Simulation summary

| compound | system | functional | remark | result |
|---|---|---|---|---|
| amorphous ternary oxide containing indium and gallium in a mole ratio of 1 to 5 | O atom (bonded to 3 Ga; 3.47 Å from the defect) at interstitial H (charge -1; as a hydroxyl; nearest metals Ga at 2.4 Å, Ga at 2.7 Å, In at 2.7 Å, Ga at 2.8 Å and In at 3.2 Å) | r2SCAN | such values missed their lab check; a learned potential made the glass; it may ionize in a larger cell; metals trap two of the electrons, and in HSE06 such forms are almost never as stable as charge +1 | quadrupole coupling C_Q of ¹⁷O 6.38 MHz; field-gradient asymmetry η 0.36 |
| amorphous 3:1:1 indium-gallium-zinc oxide | O atom (bonded to 3 In; 3.25 Å from the defect) at an O vacancy (charge 0; the missing O was bonded to 3 In and 1 Zn; nearest metals In at 1.8 Å, In at 2.1 Å, Zn at 2.4 Å, In at 2.4 Å and Ga at 2.9 Å) | r2SCAN | such values missed their lab check; a learned potential made the glass | quadrupole coupling C_Q of ¹⁷O 3.82 MHz; field-gradient asymmetry η 0.67 |
| amorphous ternary oxide containing gallium and zinc in a mole ratio of 5 to 1 | O atom (bonded to 3 Ga; 3.04 Å from the defect) at interstitial H (charge +1; as a hydroxyl; nearest metals Ga at 2.3 Å, Zn at 2.3 Å, Ga at 2.7 Å, Ga at 3.0 Å and Ga at 3.6 Å) | r2SCAN | such values missed their lab check; a learned potential made the glass | quadrupole coupling C_Q of ¹⁷O 5.65 MHz; field-gradient asymmetry η 0.46 |
| amorphous 1:2:1 indium-gallium-zinc oxide | O atom (bonded to 2 Ga and 1 Zn at 1.83 to 1.99 Å), defect-free, melt-quenched sample 6 | HSE06 on r2SCAN geometries | such values missed their lab check; a learned potential made the glass | quadrupole coupling C_Q of ¹⁷O -4.95 MHz |
| amorphous Ga-Zn oxide (Ga:Zn = 1:5) | O atom (bonded to 3 Zn; 3.91 Å from the defect) at an O vacancy holding one H (charge -1; as H on metal; the missing O was bonded to 1 Ga and 2 Zn; nearest metals Ga at 1.5 Å, Zn at 1.5 Å, Zn at 1.9 Å, Zn at 3.1 Å and Zn at 3.2 Å) | LAK on r2SCAN geometries | such values missed their lab check; a learned potential made the glass; it may ionize in a larger cell; metals trap two of the electrons, and in HSE06 such forms are almost never as stable as charge +1 | quadrupole coupling C_Q of ¹⁷O 4.31 MHz |
| amorphous ternary oxide containing indium and gallium in a mole ratio of 1 to 1 | O atom (bonded to 2 In and 1 Ga; 3.03 Å from the defect) at interstitial H (charge -1; as H on metal; nearest metals In at 1.8 Å, In at 2.1 Å, In at 3.1 Å, Ga at 3.3 Å and Ga at 3.3 Å) | r2SCAN | such values missed their lab check; a learned potential made the glass; usually not the lowest form at this charge; includes a lasting rearrangement of the glass | quadrupole coupling C_Q of ¹⁷O 4.96 MHz; field-gradient asymmetry η 0.40 |
| amorphous ternary oxide containing indium and gallium in a mole ratio of 2 to 1 | O atom (bonded to 2 In and 1 Ga; 3.71 Å from the defect) at an O vacancy holding one H (charge -1; as H on metal; the missing O was bonded to 3 In and 1 Ga; nearest metals In at 1.9 Å, Ga at 2.1 Å, In at 2.1 Å, In at 2.6 Å and In at 3.3 Å) | HSE06 on r2SCAN geometries | such values missed their lab check; a learned potential made the glass; the structure isn't a minimum in HSE06; it may ionize in a larger cell; metals trap two of the electrons, and in HSE06 such forms are almost never as stable as charge +1 | quadrupole coupling C_Q of ¹⁷O 5.49 MHz |
| low-density a-InGaZnO4 model with ρ = 5.24 g·cm⁻³ | O atom (bonded to 2 In and 1 Ga; 2.94 Å from the defect) at an O vacancy with one H 2.3 Å away (charge +1; as H on metal; the missing O was bonded to 1 In, 1 Ga and 1 Zn; the metals nearest to the vacant site are In at 2.1 Å, Zn at 2.4 Å, Ga at 3.3 Å, In at 3.5 Å and Zn at 3.7 Å) | HSE06 on r2SCAN geometries | such values missed their lab check; a learned potential made the glass; includes a lasting rearrangement of the glass | quadrupole coupling C_Q of ¹⁷O 5.58 MHz |
| amorphous 1:3:6 indium-gallium-zinc oxide | O atom (bonded to 1 In, 1 Ga and 2 Zn; 3.05 Å from the defect) at an O vacancy holding two H (charge +2; as one H on metal and a hydroxyl; the missing O was bonded to 3 In and 1 Zn; nearest metals In at 2.2 Å, In at 2.4 Å, Zn at 2.5 Å, In at 3.1 Å and In at 3.2 Å) | LAK on r2SCAN geometries | such values missed their lab check; a learned potential made the glass | quadrupole coupling C_Q of ¹⁷O 2.04 MHz |
| amorphous Ga-Zn oxide (Ga:Zn = 2:1) | O atom (bonded to 3 Ga; 3.66 Å from the defect) at interstitial H (charge -1; as a hydroxyl; nearest metals Ga at 2.3 Å, Zn at 2.5 Å, Ga at 2.7 Å, Zn at 2.8 Å and Ga at 2.9 Å) | LAK on r2SCAN geometries | such values missed their lab check; a learned potential made the glass; metals trap two of the electrons | quadrupole coupling C_Q of ¹⁷O 3.50 MHz |
| amorphous 2:1:1 indium-gallium-zinc oxide | O atom (bonded to 3 In; 2.81 Å from the defect) at an O vacancy holding one H (charge +1; as H on metal; the missing O was bonded to 3 In and 1 Zn; nearest metals In at 2.0 Å, Zn at 2.0 Å, In at 2.3 Å, In at 2.4 Å and Ga at 3.2 Å) | LAK on r2SCAN geometries | such values missed their lab check; a learned potential made the glass | quadrupole coupling C_Q of ¹⁷O 4.80 MHz |
| amorphous In-Ga-Zn oxide (In:Ga:Zn = 10:1:1) | O atom (bonded to 3 In at 2.09 to 2.24 Å), defect-free, quenched sample 5 | HSE06 on r2SCAN geometries | such values missed their lab check; a learned potential made the glass | quadrupole coupling C_Q of ¹⁷O 3.40 MHz |